SrPb2F6 (Immm), (110) surface, 10.1 Å film; mBEEF; CBM depth below vacuum: 2.2 eV
Li₂TlCl₃ (Immm, no. 71), (010) slab, 12.8 Å film; DFT-HSE06; CBM depth below vacuum: 2.6 eV
RbLiCl₂ (P4/nmm, no. 129), (100) slab, 4.7 Å film; DFT-HSE06; CBM depth below vacuum: 1.3 eV
sodium tetrathiotantalate (I4̄2m, no. 121), (100) slab, 12.3 Å film; DFT-PBEsol; CBM depth below vacuum: 3.3 eV
MgCuInTe₃ (Cm, no. 8), (010) slab, 4.4 Å film; DFT-HSE06; CBM depth below vacuum: 3.3 eV
Ba₄SSe₃ (R3̄m, no. 166), (112̄0) slab, 4.6 Å film; DFT-HSE06; CBM depth below vacuum: 1.5 eV
MgCuAs (P3m1), (11-20) surface, 4.1 Å film; DFT-HSE06; CBM depth below vacuum: 3.8 eV
KHO (P2₁/c, no. 14), (010) slab, 3.9 Å film; DFT-r2SCAN; CBM depth below vacuum: 0.7 eV
In₂S₂Se, nanosheet; DFT-HSE06; CBM depth below vacuum: 5.7 eV
Sb2S2Te (R3m), sheet, 2 layers; PBEsol+D3(BJ) (remark: doubtful); CBM depth below vacuum: 4.0 eV
Pb₄CdS₅ (Immm, no. 71), (001) slab, 10.3 Å film; DFT-HSE06; CBM depth below vacuum: 4.1 eV
silicon(IV) oxide (P2₁/c, no. 14), (001) slab, 4.1 Å film; DFT-PBEsol; CBM depth below vacuum: 2.8 eV [experimental value: SiO2 (amorphous): electron affinity 0.9 eV (300 K, approximate)]
LiSrP (P6̄m2, no. 187), (112̄0) slab, 10.6 Å film; DFT-PBEsol; CBM depth below vacuum: 2.7 eV
platinum disulphide (P6₃mc, no. 186), nanosheet, 2 layers; TASK (remark: doubtful); CBM depth below vacuum: 4.5 eV
PbF3 (Fm-3m), (001) surface, 18.0 Å film; r2SCAN+rVV10+SOC; CBM depth below vacuum: 5.9 eV
BaTiO3 (C2/c), (001) surface, 11.9 Å film; HISS+SOC; CBM depth below vacuum: 1.1 eV [experimental value: BaTiO3 (phase not stated): electron affinity 3.82 eV (conduction band minimum relative to vacuum)]
Ag₂SbS₃ (Imm2, no. 44), (100) slab, 9.2 Å film; r2SCAN+SOC; CBM depth below vacuum: 4.5 eV
Y₃CuO₆ (P1̄, no. 2), (110) slab, 8.6 Å film; DFT-r2SCAN; CBM depth below vacuum: 4.6 eV
Bi₂InS₄I (C2/m, no. 12), (010) slab, 9.8 Å film; DFT-r2SCAN; CBM depth below vacuum: 4.1 eV
AgZnVO₄ (I4̄, no. 82), (100) slab, 12.6 Å film; DFT (LDA); CBM depth below vacuum: 5.2 eV
Al₅P₄Sb (I4̄, no. 82), (100) slab, 13.3 Å film; HISS+SOC; CBM depth below vacuum: 4.2 eV
ZrSnS₄ (Pmc2₁, no. 26), nanosheet, 2 layers; HSE06+D3; CBM depth below vacuum: 6.1 eV
CdGa₂SnO₆ (C2/c, no. 15), (001) slab, 8.3 Å film; DFT-r2SCAN; CBM depth below vacuum: 5.1 eV
InGa₄AsSb₄ (R3m, no. 160), (112̄0) slab, 6.5 Å film; DFT-r2SCAN; CBM depth below vacuum: 4.5 eV
copper indium disulfide, (010)-oriented film, about 8 Å thick (on the ordered crystal's own axes), with Te for the outermost S; MGGAC; CBM depth below vacuum: 4.1 eV
InBiO₄ (Cmmm, no. 65), (010) slab, 10.6 Å film; DFT-PBEsol; CBM depth below vacuum: 7.3 eV
ScSbO₄ (P2₁/c, no. 14), (001) slab, 7.9 Å film; HISS; CBM depth below vacuum: 3.8 eV
Sr2Ti2As2OF2 (I4/mmm), (100) surface, 8.0 Å film; MS0; CBM depth below vacuum: 2.4 eV
BeCdSe2 (Pmc21), (010) surface, 13.9 Å film; DFT-HSE06; CBM depth below vacuum: 3.3 eV
WMoS₃Te (Pm, no. 6), nanosheet, 1 layer; r2SCAN+rVV10 (remark: doubtful); CBM depth below vacuum: 3.5 eV
NH4At (P-43m), (110) surface, 15.4 Å film; DFT (LDA); CBM depth below vacuum: 0.3 eV
TiP₂O₆F₂ (P3̄m1, no. 164), nanosheet, 1 layer; rVV10; CBM depth below vacuum: 5.6 eV